## hydroxylated α-Al2O3(0001), with 15.3 bridging OH per nm², N atom (in C4H13N2Si; bonded to 2 C and Si; accepting an H bond from O; one of 2 alike) of the adsorbed product of the step O-H* + SiH(NMe2)3 → O-SiH(NMe2)2* + HNMe2, coverage 0.73 per nm²
HSE06 ΔSCF on r2SCAN+rVV10 geometries results
remark: not checked against measurements; the product may have lower forms
N 1s core-electron binding energy shift (ΔCEBE) from N attached to 2 C and one Si in gaseous (Me2N)3SiH: -0.79 eV

## a-InGaZnO₄ with OH coverage of 6.9 nm⁻², N atom (in C4H13N2OZr; bonded to 2 C and Zr, and to Ga of the surface) of the adsorbed product of the step O-Zr(NMe2)3* + H2O → O-Zr(NMe2)2(OH)* + HNMe2 (earlier: Zr(NMe2)4 binds at O-H and loses NMe2 as HNMe2), coverage 0.86 per nm²
r2SCAN ΔSCF on r2SCAN+rVV10 geometries results
remark: not checked against measurements; one small patch, and a learned potential made the glass; the surface is metastable, as it has a lower form; the product may have lower forms
ΔBE(N 1s) relative to N bound to 2 C and Zr in Zr(NMe2)4(g): 0.67 eV
initial-state contribution to the N 1s core-level shift relative to N bonded to 2 C and Zr in gas-phase Zr(NMe2)4: 1.47 eV
ΔBE_FS(N 1s) vs. N bonded to 2 C and Zr in gas-phase Zr(N(CH3)2)4: -0.80 eV

## bare Pd(111), N atom (in H6NSi3; bonded to 3 Si, and to Pd of the surface) of reacted trisilylamine (split into H6NSi3 (on Pd) and 3 × H (on Pd)), coverage 0.95 per nm²
PBEsol ΔSCF on r2SCAN+rVV10 geometries results
remark: not checked against measurements; other products may be lower
N 1s BE shift from N with 3 bonded Si neighbors in SiH₃(NSi₂H₆) vapor (WF of the adsorbate-free surface added): -1.38 eV

## monoclinic HfO₂ in P2₁/c, #14, N_O-Nb_Hf associate, charge 0, on the O site with 4 Hf at 2.14 to 2.25 Å, atom: N with 1 Nb at 1.94 Å and 3 Hf at 2.19 to 2.27 Å, part of the defect
r2SCAN ΔSCF results
remark: such values missed their lab check
N 1s XPS chemical shift vs. N on the O site (q = -1): 0.76 eV
N 1s BE shift due to initial-state effects, relative to the N-on-O defect at q = -1: 0.93 eV
core-hole screening contribution to the N 1s binding-energy shift with respect to substitutional N_O with charge -1: -0.17 eV

## Si₃N₄ on (111)-oriented Si, N atom (bonded to 1 H at 1.02 Å and 2 Si at 1.67 to 1.72 Å; 5.7 Å from the defect's centre; 1.5 Å into the amorphous Si3N4 from the interface) at an N vacancy (charge -1; 1.2 Å into the amorphous Si3N4 from the interface) in a stack
r2SCAN ΔSCF on HSE06 geometries results
remark: atoms' shifts narrowly missed their lab check; one small model of the interface
N 1s binding energy shift with respect to the same atom without the defect: -0.30 eV

## O-precovered Ru(0001) (0.25 ML, hcp sites, 2×2), N atom (bonded to H and 2 C, and to Ru of the surface; donating an H bond to O) of intact adsorbed HNEt2, coverage 0.99 per nm²
PBEsol ΔSCF on r2SCAN+rVV10 geometries results
remark: not checked against measurements
core-level N 1s binding-energy shift (relative to N bonded to H and 2 C in gaseous HNEt2, after adding the adsorbate-free surface's work function): 0.11 eV

## (010)-oriented β-Ga₂O₃ with a hydroxylated surface (terminal OH: 5.8 × 10¹⁴ cm⁻², bridging OH: 5.8 × 10¹⁴ cm⁻²), N atom (in C9H17N2Zr; bonded to 2 C and Zr) of the adsorbed product of the step O-H* + ZrCp(NMe2)3 → O-Zr(C5H5)(NMe2)2* + HNMe2, coverage 0.73 per nm²
r2SCAN ΔSCF on r2SCAN+rVV10 geometries results
remark: not checked against measurements; the product may have lower forms
N 1s core-level binding-energy shift relative to N bonded to 2 C and Zr in gaseous ZrCp(NMe2)3, averaged over 3 such atoms: -0.34 eV
initial-state part of the N 1s shift (relative to N bonded to 2 C and Zr in gaseous ZrCp(NMe2)3, a mean over 3 such atoms): 0.54 eV
final-state (screening) part of the N 1s shift (relative to N bonded to 2 C and Zr in gaseous ZrCp(NMe2)3, a mean over 3 such atoms): -0.88 eV

## polar-oriented Al₀.₂₅Ga₀.₇₅N with SiO₂ overlayers, N atom (bonded to 1 H at 1.01 Å, 1 Al at 1.91 Å and 2 Ga at 1.97 Å; bonded to the added H; 6.1 Å into the Al0.25Ga0.75N from the interface at the N face (000-1) of Al0.25Ga0.75N) at interstitial H (charge +1; 5.1 Å into the Al0.25Ga0.75N from the interface at the N face (000-1) of Al0.25Ga0.75N) in a stack
PBEsol ΔSCF on HSE06 geometries results
remark: atoms' shifts narrowly missed their lab check; one small model of the interface
N 1s binding energy shift with respect to the same atom without the defect: 1.07 eV
N 1s ΔBE, initial-state part (with defect minus without, same atom): 0.69 eV
final-state contribution to the N 1s core-level shift relative to the same atom without the defect: 0.38 eV

## β-Si₃N₄, Irᵢ center, charge -3, atom: N with 4 Si at 1.80 to 1.95 Å, 2.8 Å from the defect
HSE06 ΔSCF on r2SCAN geometries results
remark: such values missed their lab check
N 1s BE shift referenced to the same crystallographic site in the pristine host: -3.00 eV
N 1s core-level binding energy shift relative to the average over N sites in the perfect crystal: -2.90 eV

## hydroxylated monoclinic ZrO₂ (-111) facet with 4.5 μ-OH groups per nm², N atom (in C7H10NZr; bonded to 2 C and Zr, and to Zr of the surface) of the adsorbed product of the step O-Zr(C5H5)(NMe2)2* → O-Zr(C5H5)(NMeCH2)* + HNMe2 (earlier: ZrCp(NMe2)3 binds at O-H and loses NMe2 as HNMe2), coverage 0.75 per nm²
r2SCAN ΔSCF on r2SCAN+rVV10 geometries results
remark: not checked against measurements; the product may have lower forms
N 1s core-level binding-energy shift relative to N bonded to 2 C and Zr in gaseous ZrCp(NMe2)3, averaged over 3 such atoms: -0.56 eV
initial-state part of the N 1s shift (relative to N bonded to 2 C and Zr in gaseous ZrCp(NMe2)3, a mean over 3 such atoms): 0.57 eV
final-state (screening) part of the N 1s shift (relative to N bonded to 2 C and Zr in gaseous ZrCp(NMe2)3, a mean over 3 such atoms): -1.13 eV

## Al₂O₃/GaN(0001) stack, N atom (bonded to 3 Ga at 1.84 Å; 2.1 Å from the defect's centre; 6.1 Å into the GaN from the interface at the N face (000-1) of GaN) at a Ga vacancy (charge -3; 6.1 Å into the GaN from the interface at the Ga face (0001) of GaN) in a stack
r2SCAN ΔSCF on HSE06 geometries results
remark: atoms' shifts narrowly missed their lab check; one small model of the interface; the glass has partly ordered
N 1s binding energy shift with respect to the same atom without the defect: -2.50 eV

## hydroxylated (0001) surface of wurtzite ZnO with 5.6 bridging OH groups per nm², N atom (in C6H16NSi; bonded to 2 C and Si) of reacted SiH3(NiPr2) (split into C6H16NSi (on O) and H (on Zn)), coverage 0.92 per nm²
PBEsol ΔSCF on r2SCAN+rVV10 geometries results
remark: not checked against measurements; the slab has an unscreened polarization field; other products may be lower
ΔBE(N 1s) vs. N bonded to 2 C and Si in SiH₃(NiPr₂)(g): -2.07 eV

## zinc-blende BN, Mg_B-Hᵢ associate, charge -2, atom: N with 3 B at 1.46 to 1.52 Å and 1 Mg at 1.85 Å, 1.9 Å from the defect
r2SCAN ΔSCF results
remark: such values missed their lab check
N 1s core-level binding energy shift from the defect-free crystal: -3.09 eV
initial-state component of the nitrogen 1s XPS chemical shift, referenced to the defect-free host: -3.28 eV
final-state contribution to the N 1s core-level shift relative to the perfect crystal: 0.19 eV

## pseudomorphic Al0.25Ga0.75N on GaN(0001), N atom (bonded to 4 Ga at 1.86 to 2.01 Å; 3.2 Å from the defect's centre; 3.5 Å into the GaN from the interface at the N face (000-1) of GaN) at an N vacancy (charge +3; 3.6 Å into the GaN from the interface at the N face (000-1) of GaN) in a stack
PBEsol ΔSCF on HSE06 geometries results
remark: atoms' shifts narrowly missed their lab check; one small model of the interface; the alloy is an ordered stand-in
shift in the nitrogen 1s core-electron binding energy from its mean inside the pristine GaN: 1.11 eV
N 1s binding energy shift due to initial-state effects, relative to the line averaged over the GaN interior before the defect is introduced: 1.26 eV
N 1s final-state shift vs. the average peak position in the interior of the pristine GaN: -0.15 eV

## TaN(100) (cubic, clean, distorted), N atom (bonded to C and N, and to Ta of the surface) of intact adsorbed benzotriazole, coverage 0.65 per nm²
r2SCAN ΔSCF on r2SCAN+rVV10 geometries results
remark: not checked against measurements; the thin slab distorts; the surface is metastable, as it has a lower form; the slab is probably too thin, so it may be 0.4 eV off
core-level N 1s binding-energy shift (relative to N bonded to N and C in gaseous benzotriazole, after adding the adsorbate-free surface's work function): -3.11 eV
initial-state part of the N 1s shift (relative to N bonded to N and C in gaseous benzotriazole, after adding the adsorbate-free surface's work function): -0.13 eV
final-state (screening) part of the N 1s shift (relative to N bonded to N and C in gaseous benzotriazole, after adding the adsorbate-free surface's work function): -2.98 eV

## adsorbate-free (111) surface of CoSi₂ with Si/Co/Si as its top three atomic layers, N atom (bonded to 2 C and Hf, and to Si of the surface; one of 3 alike) of intact adsorbed HfCp(NMe2)3, coverage 0.91 per nm²
RPBE ΔSCF on r2SCAN+rVV10 geometries results
remark: not checked against measurements; partly dissociated, with a bond stretched by over 18%
core-level N 1s binding-energy shift (relative to N bonded to 2 C and Hf in gaseous HfCp(NMe2)3, a mean over 3 such atoms, after adding the adsorbate-free surface's work function): 1.20 eV

## bare (101) surface of anatase TiO₂, N atom (in C8H24N4Ta; bonded to 2 C and Ta, and to Ti of the surface; one of 3 alike) of the adsorbed product of the step Ta(NMe2)5 → Ta(NMe2)4* + NMe2*, coverage 0.86 per nm²
PBEsol ΔSCF on r2SCAN+rVV10 geometries results
remark: not checked against measurements; the product may have lower forms
N 1s core-level shift vs. N bonded to 2 C and Ta in gas-phase Ta(NMe2)5, averaged over 5 such atoms: 0.73 eV

## α-cristobalite SiO₂(101) surface with 4.9 single silanol groups per nm², N atom (in CH5InN; bonded to 2 H and In; accepting an H bond from O) of the adsorbed product of the step O-InMe2* + NH3 → O-InMe(NH2)* + CH4 (earlier: InMe3 binds at O-H and loses Me as CH4), coverage 0.61 per nm²
HSE06 ΔSCF on r2SCAN+rVV10 geometries results
remark: not checked against measurements; the product may have lower forms
N 1s binding energy shift relative to N bonded to 3 H in gas-phase NH₃: -1.15 eV

## bare NiSi(010), in the setting Pnma, whose b is the shortest axis, N atom (bonded to 2 C and Ta, and to Si of the surface) of intact adsorbed Ta(NtBu)(NEt2)3, coverage 0.44 per nm²
PBEsol ΔSCF on r2SCAN+rVV10 geometries results
remark: not checked against measurements; the thin slab distorts; the surface is metastable, as it has a lower form
core-level N 1s binding-energy shift (relative to N bonded to 2 C and Ta in gaseous Ta(NtBu)(NEt2)3, after adding the adsorbate-free surface's work function): 1.13 eV

## Si(100)-(2×1):H with H–Si–Si–H dimers, N atom (bonded to 2 H, and to Si of the surface) of intact adsorbed NH2, coverage 0.85 per nm²
HSE06 ΔSCF on r2SCAN+rVV10 geometries results
remark: not checked against measurements; at best metastable, as a reacted form is lower; a bond of the surface opens
N 1s binding energy shift relative to N bonded to 3 H in gas-phase NH₃: -2.49 eV

## bare, unpassivated (110) GaAs, N atom (bonded to H and 2 C, and to Ga of the surface) of intact adsorbed HNMe2, coverage 0.74 per nm²
PBEsol ΔSCF on r2SCAN+rVV10 geometries results
remark: not checked against measurements
shift in N 1s binding energy relative to N bonded to H and 2 C in HNMe2 gas: 0.36 eV

## GaN, Niᵢ center, charge 0, atom: N with 4 Ga at 1.87 to 1.96 Å, 3.5 Å from the defect
HSE06 ΔSCF on r2SCAN geometries results
remark: such values missed their lab check
N 1s core-level binding energy shift from the defect-free crystal: 0.18 eV

## bare Ge(100) in the p(2×2) buckled-dimer reconstruction, N atom (in C2H6N; bonded to 2 C, and to Ge of the surface) of the adsorbed product of the step Ti(NMe2)4 → Ti(NMe2)3* + NMe2*, coverage 0.78 per nm²
r2SCAN ΔSCF on r2SCAN+rVV10 geometries results
remark: not checked against measurements; the product may have lower forms
N 1s BE shift (ref. N bonded to 2 C and Ti in TDMAT gas): -0.26 eV
initial-state part of the N 1s shift (relative to N bonded to 2 C and Ti in gaseous Ti(NMe2)4): 1.31 eV
final-state (screening) part of the N 1s shift (relative to N bonded to 2 C and Ti in gaseous Ti(NMe2)4): -1.57 eV